Simulation summary

amorphous SiO2 surface with an OH density of 4.1 nm⁻², Mo(CO)6 adsorbed on a full inhibitor layer of (dimethylamino)dimethyl(octyl)silane (bound by SiMe2(nOct)(NMe2) + H* → SiC10H23* + C2H7N; 2.8 per nm²), less one molecule per cell,, in-plane cell area 1.45 nm², pressure of the gas 10 Pa by transition-state theory on r2SCAN+rVV10 (remark: not checked against measurements; a better pose may have been missed; one patch of a glass that a learned potential made; the reference layer relaxed to a lower form; the slab has a lower form; with estimated vibrations) → log10 of the equilibrium fractional coverage by the intact molecule, ignoring reactions (250 °C) -8.4
hydroxylated monoclinic HfO2(-111), with 2.3 terminal OH and 2.3 bridging OH per nm², bis(ethylcyclopentadienyl)ruthenium adsorbed on a full inhibitor layer of aniline (bound by aniline + OH* → C6H6N* + H2O; 4.6 per nm²), less one molecule per cell,, 1.31 nm² cell, gas at 10 Pa by transition-state theory on r2SCAN+rVV10 (remark: not checked against measurements; with estimated vibrations) → log10 of the equilibrium fractional coverage by the intact molecule, ignoring reactions (250 °C) -7.3